DFT results

Within r²SCAN+SOC, orthorhombic Ir4Zr3HfCa2 in C222, orthorhombic is found to have a mean atomic volume of 22.3 Å³/atom. Within r²SCAN+rVV10, tetragonal Pt2ZnNb in P4/mmm, tetragonal is found to have a mean density of states in a window of roughly ±0.2 eV centred on EF of 0.685 states/eV per atom and a Fermi velocity averaged over the Fermi surface of 3.659 10⁵ m/s. rhombohedral HgSnS2 in R3m, rhombohedral was studied in ωB97X, where its computed Eg (direct) equals 5.339 eV. monoclinic SiGeS2Se2 in P2_1, monoclinic was studied in BEEF-vdW (remark: doubtful), where its mh* (harmonic average over directions) equals 2.092 m₀. Within DFT-LDA, orthorhombic Au2Cs4SbAs in Amm2, orthorhombic is found to have a mh* (harmonic average over directions) of 0.874 m₀. orthorhombic In5PAs3Sb in Imm2, orthorhombic was studied in AK13, where its electron band mass equals 0.05 m₀. Within BEEF-vdW, tetragonal Sr4Cl3FAt4 in I-42m, tetragonal (remark: doubtful) is found to have a mh* (harmonic average over directions) of 0.956 m₀. As measured, BP (F-43m) has a band gap of 2.0 eV (zinc blende). Within r²SCAN0, cubic boron monophosphide is found to have a computed electronic band gap of 2.77 eV. Within PBE0, trigonal ZnMgSe2 in P3m1, trigonal (at 4.5 GPa) is found to have a computed electronic band gap of 3.65 eV. Within PET-OMAD-S (machine-learned potential), monoclinic In3AsS3 in Cm, monoclinic is found to have a formation enthalpy of -0.42 eV/atom. alpha-PbO2-type germanium oxide in Pbcn, orthorhombic (+3.6% shear strain between [001] and [010]) was studied in LAK, where its energy relative to the unstrained structure equals 5.439 meV atom⁻¹ and its shearing stress equals 5.138 GPa. Au3In4 in Cmmm was studied in PET-OMAD-S (machine-learned potential) (remark: doubtful: it relaxed to a cell whose proportions differ from the given one's by over 8%), where its minimum optical phonon frequency ω_min at the Γ point (imaginary modes negative) equals 26.75 cm-1. tetragonal GaAl3Ru6W2 in I4mm, tetragonal was studied in GGA-PBEsol, where its formation enthalpy equals -0.42 eV/atom. Within GGA-PBEsol, rhombohedral GaInSc3N5 in R3m, rhombohedral is found to have an electron band mass of 0.52 m₀. rhombohedral Hg6CdSe7 in R3m, rhombohedral was studied in GGA-PBEsol, where its Hill shear modulus equals 14.47 GPa, its Young's modulus (Voigt–Reuss–Hill average) equals 39.71 GPa, its elastic constant C11 equals 76.56 GPa, its elastic constant C12 equals 41.90 GPa, its elastic constant C13 equals 36.76 GPa and its elastic constant C33 equals 80.85 GPa. Within DFT-LDA, tetragonal Au3Pd3Nb2Mg4 in I4/mmm, tetragonal is found to have a mean density of states in a window of roughly ±0.4 eV centred on EF of 0.525 states/eV per atom. orthorhombic Sc2S2Te in Immm, orthorhombic (+4.5% biaxial strain in the (100) plane, other dimensions held) was studied in GGA-PBEsol (remark: without LO-TO splitting), where its highest Γ-point phonon frequency equals 282 cm-1. rhombohedral BaB2PbO6 in R-3, rhombohedral (+2% biaxial strain in the (10-10) plane) was studied in r²SCAN, where its minimum optical phonon frequency ω_min at the Γ point (imaginary modes negative) equals 73.74 cm-1, its average ε∞ equals 3.572 and its orientationally averaged refractive index in the long-wavelength limit equals 1.890. Within PET-OMAD-S (machine-learned potential), PtPd3 in I4/mmm is found to have a mean atomic volume of 14.6 Å³/atom. Within GGA-PBEsol, monoclinic Al2W3Si4 in C2, monoclinic is found to have a ρ(300 K) of 47.7 μΩ cm. Within HSEsol, orthorhombic Mo3Nb2Ti in Cmmm, orthorhombic is found to have a mean atomic volume of 15.9 Å³/atom. Within GGA-PBEsol, orthorhombic AgMg2Eu in Cmcm, orthorhombic is found to have a bulk modulus K of 41 GPa. Within r²SCAN, cubic Na3TeF in Pm-3m, cubic (+3.6% uniaxial strain along [111]) is found to have a mean atomic volume of 20.8 Å³/atom. alpha-quartz silicon dioxide (+2% biaxial strain in the (0001) plane) was studied in r²SCAN, where its energy relative to the unstrained structure equals 2.706 meV atom⁻¹ and its average in-plane normal stress (+ tensile, − compressive) equals 1.665 GPa.